orthorhombic InGa5NPAs4 (space group Pmm2) by SG4 => formation energy -0.22 eV/atom
trigonal Ga4AlBSb6 (space group P3m1) by DFT-PBEsol => formation energy 0.05 eV/atom